DFT (r2SCAN) gives AuAgIn3Sn (space group Pmm2) an atomic volume of 24.4 Å³/atom.
SevenNet-l3i5 (machine-learned potential) predicts that C2Ge2Mn3V (space group No. 156) (remark: without LO-TO splitting) has a maximum zone-center phonon frequency (no LO-TO splitting) of 535 cm^-1.
AM05 predicts that chalcopyrite AgInS2 (space group I-42d) (+2% uniaxial strain along [100]) has a calculated minimum direct band gap of 0.430 eV. When unstrained AgInS2 (chalcopyrite, I-42d) is measured, the band gap is 1.9 eV (298 K, low-temperature form).
hybrid DFT (HSE06) predicts that LaPt2As2 (space group I4/mmm) (remark: doubtful: it includes the strain energy of another functional's geometry) has a ΔE_f of -1.04 eV/atom.
HISS+SOC predicts that AlBGa3P5 (space group No. 160) has a calculated minimum direct band gap of 1.983 eV.
DFT-PBEsol predicts that AlAuHf (space group No. 194) has an atomic volume of 17.7 Å³/atom.
hybrid DFT (HSE06) predicts that C4HfNb2Ta (space group No. 25) has a mean density of states in a window of roughly ±0.2 eV centred on E_F of 0.261 states/eV per atom.
DD-r2SCANH predicts that AlGaSSe2 (space group No. 8) has a calculated energy band gap of 2.87 eV.